Computed values

crystal; case; theory; remark; result
a-HfO2 (6.7 OH/nm²); "surface O atom (bonded to 2 H and Hf; donating an H bond to Cl, donating an H bond to O; 1.2 Å below the adsorbate-free surface's top heavy atom) beside reacted SiMe2Cl2 (split into C2H6ClSi (on O) and Cl (on Hf)), coverage 0.84 per nm²"; r2SCAN ΔSCF on r2SCAN+rVV10 geometries; "its lab check passed, but had no case like this; one small patch, and a learned potential made the glass; other products may be lower"; "binding energy E_b of the oxygen 1s level with respect to the vacuum level of the surface without adsorbates (calibrated to one measured line) 537.91 eV; O 1s chemical shift referenced to the substrate's own O 1s line 3.56 eV; O 1s initial-state shift vs. the substrate line 1.96 eV; final-state term of ΔE_B(O 1s) relative to the substrate peak 1.60 eV"
Si0.5Ge0.5(001) channel strained to Si with HfO2/SiO2 as gate dielectric; "Si atom (bonded to 1 O at 1.65 Å, 1 Cl at 2.07 Å, 1 Si at 2.31 Å and 1 Ge at 2.32 Å; bonded to the added Cl; 0.8 Å into the Si0.5Ge0.5 from the Si0.5Ge0.5/SiO2 interface at the channel's upper face) at a Si dangling bond (backed by one Ge, one O and one Si) with added Cl (charge 0; 0.2 Å into the Si0.5Ge0.5 from the Si0.5Ge0.5/SiO2 interface at the channel's upper face) in a stack"; HSE06; "one small model of the interface; the alloy is an ordered stand-in"; IAO partial charge on Si in the ground state 0.85 e